Within r²SCAN, ZrTi2PtN in P4/mmm is found to have a volume-specific absorption cross-section σ_abs/V of a small sphere in H₂O (400–700 nm) of 16 μm²/μm³ and a volume-specific absorption cross-section σ_abs/V of a small sphere in H₂O (700–1350 nm) of 5.1 μm²/μm³.
monoclinic Y2Co2Zn in C2/c, no. 15 was studied in r²SCAN (remark: metallic, and in good metals electrons carry most of the heat), where its K/G equals 2.44, its longitudinal elastic wave velocity (vl) equals 4.16 km/s, its transverse wave speed cT equals 2.14 km/s, its vm equals 2.40 km/s, its Debye temperature equals 269 K and its minimal lattice thermal conductivity (k_min) equals 0.67 W/(m K).
orthorhombic SrInSn4 in Immm, no. 71 was studied in r²SCAN, where its modulus of rigidity (G) equals 20.8 GPa, its Young's modulus E equals 53.0 GPa, its Poisson's ratio equals 0.28, its crystal density equals 6.36 g/cm3, its bulk modulus under hydrostatic loading equals 38.8 GPa and its universal elastic anisotropy index equals 0.33.
monoclinic Au8In3Ga2 in C2/m, no. 12 was studied in r²SCAN, where its Vzz(Ga) equals 3.08 ×10²¹ V/m², its ηQ(Ga) equals 0.47, its size of the Ga NMR quadrupolar coupling CQ equals 12.7 MHz and its highest zero-field quadrupole resonance frequency of the Ga nuclei equals 6.60 MHz.
Within r²SCAN, tetragonal Y2Au4AlSi3 in P-4m2, no. 115 is found to have an intraband plasma frequency of 4.01 eV, an rms electron group velocity at EF of 7.08 ×10⁵ m/s, a figure of merit ρ0λ of 22.4 ×10⁻¹⁶ Ω m², a lowest plasma frequency ωp of 2.99 eV, a Drude plasma energy (maximum over directions) of 4.43 eV and an electrical resistivity times electron mean free path (ρ·λ) for transport along the best axis of 18.7 ×10⁻¹⁶ Ω m².
Within r2SCAN + SOC, Cs5AcO4 in C2/m is found to have a SOC-induced valence-band spin splitting of 0.00 meV, a spin-splitting coefficient αVB of 0.00 eV Å, a spin splitting of the conduction band of 0.00 meV and a CB spin-splitting coefficient α of 0.00 eV Å.
Eu(OH)At in Pnma was studied in r²SCAN, where its magnetisation μ0M equals 0.89 T.
tetragonal Sr2Mg4Ag3Zn in P-4m2, no. 115 was studied in r²SCAN, where its intraband plasma frequency equals 4.94 eV, its rms electron group velocity at EF equals 6.80 ×10⁵ m/s, its figure of merit ρ0λ equals 14.9 ×10⁻¹⁶ Ω m², its lowest plasma frequency ωp equals 4.11 eV, its Drude plasma energy (maximum over directions) equals 5.31 eV and its electrical resistivity times electron mean free path (ρ·λ) for transport along the best axis equals 13.0 ×10⁻¹⁶ Ω m².